Within r²SCAN, Ba₂YInO₅ (barium yttrium indium oxide) (space group Cmc2₁) (at a temperature of 600 K) is found to have a lattice thermal conductivity within one 100 nm grain (a) of 1.9 W/(m K), a lattice thermal conductivity within one 100 nm grain (b) of 1.1 W/(m K) and a lattice thermal conductivity within one 100 nm grain (c) of 0.90 W/(m K).

Mg4Nb2O9 (space group P-3c1) (at 600 K) was studied in r²SCAN, where its lattice thermal conductivity equals 3.8 W/(m K), its isotopically pure lattice thermal conductivity equals 3.8 W/(m K), its lattice thermal conductivity in 100 nm grains equals 3.1 W/(m K), its lattice thermal diffusivity equals 1.1 mm²/s, its isochoric heat capacity equals 3.54 MJ/(m³ K) and its heat capacity weighted anharmonic linewidth percent of frequency equals 4.2.

Within r²SCAN+rVV10, Ba2MnTe3 (space group Pnma) is found to have a thermal pressure at 300 K (a) of 1.4 MPa/K, a thermal pressure at 300 K (b) of 1.6 MPa/K and a thermal pressure at 300 K (c) of 1.5 MPa/K.

Ba3HfZr2O9 (space group P-3m1) (at 600 K) was studied in r²SCAN, where its frequency below which heat is carried (50%) equals 100 cm-1 and its frequency below which heat is carried (90%) equals 301 cm-1.

Holes in BaSr5Te6 (space group C2/m) was studied in HSE06 with spin–orbit coupling, where its highest power factor over relaxation time (300 K) equals 5.5 ×10¹⁰ W/(m K² s), its highest power factor over relaxation time (600 K) equals 15 ×10¹⁰ W/(m K² s) and its highest power factor over relaxation time (900 K) equals 26 ×10¹⁰ W/(m K² s).

MgTi₂O₅ (magnesium titanium oxide) (space group C2/c) (at a temperature of 300 K) was studied in r²SCAN, where its frequency below which heat is carried in 100 nm grains (50%) equals 115 cm-1 and its frequency below which heat is carried in 100 nm grains (90%) equals 303 cm-1.

Within r²SCAN, Gd₂TiO₅ (gadolinium titanium oxide) (space group P2₁/c) (at a temperature of 300 K) is found to have a frequency below which heat is carried in 100 nm grains (50%) of 56 cm-1 and a frequency below which heat is carried in 100 nm grains (90%) of 257 cm-1.

Within r²SCAN, AgCuPtO₄ (silver copper platinum oxide) (space group C2/m) (at a temperature of 600 K) is found to have a median free path (heat carriers) of 12 nm, a median speed (heat carriers) of 2.2 km/s and a median lifetime (heat carriers) of 5.0 ps.